monoclinic Sn₂Zn₃Pt₃ (space group Pm) by SevenNet-0 (machine-learned potential) => E_form -0.4 eV atom⁻¹
rhombohedral PbLi₈O₆ (space group R3̄) by revTPSS (remark: doubtful: it includes the strain energy of another functional's geometry) => E_form -1.7 eV atom⁻¹
monoclinic Ca₄CTeI₂ (space group C2/m) by PBE => E_form -1.0 eV atom⁻¹
orthorhombic Fe₇Ca₂P₄ (space group Pmn2₁) by PBE => E_form -0.6 eV atom⁻¹
MoW₂Nb₂S₁₀, 2D sheet by vdW-DF-cx (remark: doubtful: it includes the strain energy of another functional's geometry) => E_form -1.0 eV atom⁻¹
hexagonal OsNBr (space group P6̄m2) by r2SCAN (remark: doubtful: it includes the strain energy of another functional's geometry) => E_form 1.0 eV atom⁻¹
monoclinic NbTaN (space group Cm) by PET-OMAD-S (machine-learned potential) => E_form -1.1 eV atom⁻¹
rhombohedral HfTaSi₂ (space group R3̄m) by PBEsol => E_form -0.4 eV atom⁻¹